First-principles data

molybdenum(II) iodide (Cmce, orthorhombic); GGA-PBE (remark: it relaxed far from the starting structure); spin moment at the Mo site: 0.00 Bohr magnetons
red bronze KMo3O9; revPBE; spin moment at the Mo site: 0.00 Bohr magnetons